LAK on r2SCAN geometries predicts that heavily doped Ge (Fd-3m) with V substituting for 0.781% of the host atoms (3.4×10²⁰ cm⁻³) (periodic arrangement of neutral dopant atoms, undoped bulk r2SCAN cell dimensions, without spin-orbit coupling, E_CBM evaluated at L) (remark: the same calculation in HSE06 missed its lab check) has a ΔEBM (pristine host, rigid-band model, equal hole density) of 0.406 eV, an optical m* (undoped host, RBA, same hole density p) of 0.279 m_0 and an unscreened plasma energy Ep for an equal density of holes in the frozen band structure of the undoped crystal of 1.30 eV.